DFT results

clean (110) surface of tungsten, surface W atom (bonded to H and 10 W, and to Si of the adsorbate; level with the adsorbate-free surface's top heavy atom) beside reacted SiHMe3 (split into C3H9Si (on W) and H (on W)), adsorption density 0.88 nm⁻² | PBEsol ΔSCF on r²SCAN+rVV10 geometries (remark: its lab check passed, but had no case like this; other products may be lower) | W 4f7/2 BE (vs. E_F, one-point calibration to experiment): 31.13 eV | binding energy offset of the tungsten 4f7/2 photoemission peak from the substrate's own peak: -0.26 eV